Formula, Space group, System, Theory, Remark, Result
BaZr(BO3)2 (barium zirconium borate), R-3, -, r²SCAN, -, bulk modulus 97 GPa
TaSe3(001) (P2_1/m)/LaBO3(101) (Pnma), -, -, r2SCAN+rVV10, this method failed a lab check: work of separation, work of separation 0.402 J/m²
AgIn5Se8(001) (P-42m)/SrZrO3(010) (Pnma) interface, -, -, r2SCAN+rVV10 with HSE06 band edges, -, valence offset (film less substrate) 0.476 eV; conduction offset (film less substrate) -3.65 eV
YCu2Ge2, I4/mmm, face: (0 0 1), r²SCAN, -, mean surface energy of the equilibrium shape 1.13 J/m²; share of the equilibrium shape on its main form of face 70 %; flatness of the equilibrium shape 1.37; elongation of the equilibrium shape 1; sphericity of the equilibrium shape 0.90; formation energy of a 5 nm particle -0.395 eV per atom
Cmc21 Ca3Ti2O7(100) on Fd-3m Ge(100), -, -, r2SCAN+rVV10, -, work of separation 1.03 J/m²; shortest distance across 1.90 Å; interface dipole -2.81 eV
TiGe2(010) (Fddd)/Ca2Ge(100) (Pnma), -, -, r2SCAN+rVV10 with HSE06 band edges, this method failed a lab check: a barrier's change between two metals on one substrate, electron barrier 0.294 eV; hole barrier 0.401 eV
Pd3Te2(010) (Cmcm)/Cu(100) (Fm-3m), -, -, r2SCAN+rVV10, -, work of separation 2.33 J/m²; shortest distance across 2.40 Å; contact potential 0.303 eV
"C2/c GdNbO4(22-1) on P-3m1 CaMg2As2(0001), fit 2", -, -, r2SCAN+rVV10 with HSE06 band edges, 4f levels left out, valence offset (film less substrate) -3.77 eV; conduction offset (film less substrate) -0.421 eV